Simulation summary

With BEEF-vdW, we obtain for PtCdSn (F-43m) a mass density of 10.24 g/cm3 and a density of states at the Fermi level of 0.44 per eV per atom.
Calculations on Na<sub>3</sub>NbS<sub>4</sub> (I-42m, No. 121) with r2SCAN meta-GGA yield a mass density of 2.14 g/cm3, a formation energy ΔE<sub>cp</sub> relative to the most competing phases of 44 meV/atom and a cohesive energy (E<sub>coh</sub>) of 3.96 eV/atom.
With r2SCAN meta-GGA, we obtain for triclinic FHgO2Se (No. 2) a mass density of 5.31 g/cm3, a formation energy ΔE<sub>cp</sub> relative to the most competing phases of 3 meV/atom and a cohesive energy (E<sub>coh</sub>) of 2.87 eV/atom.
Calculations on Ba<sub>2</sub>Zn (I4/mmm, No. 139) with r2SCAN+rVV10 yield a mass density of 4.44 g/cm3, a formation energy ΔE<sub>cp</sub> relative to the most competing phases of -17 meV/atom, a cohesive energy (E<sub>coh</sub>) of 2.19 eV/atom and a density of states at the Fermi level of 1.07 per eV per atom.
Calculations on Sc<sub>6</sub>Rh<sub>30</sub>Ge<sub>19</sub> (P-3, No. 147) with r2SCAN meta-GGA yield a mass density of 9.33 g/cm3, a formation energy ΔE<sub>cp</sub> relative to the most competing phases of 13 meV/atom, a cohesive energy (E<sub>coh</sub>) of 5.47 eV/atom and a density of states at the Fermi level of 0.34 per eV per atom.
With rev-vdW-DF2, we obtain for Lu<sub>2</sub>SiI<sub>2</sub> (R-3m, No. 166) a mass density of 6.94 g/cm3, a formation energy ΔE<sub>cp</sub> relative to the most competing phases of -15 meV/atom and a density of states at the Fermi level of 0.12 per eV per atom.
Calculations on BaSiTeO<sub>6</sub> (P312, No. 149) with r2SCAN meta-GGA yield a mass density of 5.14 g/cm3, a formation energy ΔE<sub>cp</sub> relative to the most competing phases of 18 meV/atom and a cohesive energy (E<sub>coh</sub>) of 5.18 eV/atom.
Calculations on rhombohedral AgCs2F6Ga (No. 166) with r2SCAN+rVV10 yield a mass density of 5.28 g/cm3, a formation energy ΔE<sub>cp</sub> relative to the most competing phases of 15 meV/atom and a cohesive energy (E<sub>coh</sub>) of 4.04 eV/atom.
With r2SCAN+rVV10, we obtain for Li<sub>6</sub>SiAs (P-6m2, No. 187) a mass density of 1.85 g/cm3, a cohesive energy (E<sub>coh</sub>) of 2.68 eV/atom and a density of states at the Fermi level of 0.25 per eV per atom.
With r2SCAN+rVV10, we obtain for Li<sub>3</sub>NbOCl<sub>5</sub> (P2/m, No. 10) a mass density of 2.77 g/cm3, a formation energy ΔE<sub>cp</sub> relative to the most competing phases of 40 meV/atom and a cohesive energy (E<sub>coh</sub>) of 4.19 eV/atom.
Calculations on BaMgSbF (P4/nmm, No. 129) with r2SCAN+rVV10 yield a mass density of 4.90 g/cm3, a formation energy ΔE<sub>cp</sub> relative to the most competing phases of -34 meV/atom and a cohesive energy (E<sub>coh</sub>) of 4.15 eV/atom.
With r2SCAN+rVV10, we obtain for PbThTe (P4/nmm, No. 129) a mass density of 10.30 g/cm3, a cohesive energy (E<sub>coh</sub>) of 5.03 eV/atom and a density of states at the Fermi level of 0.27 per eV per atom.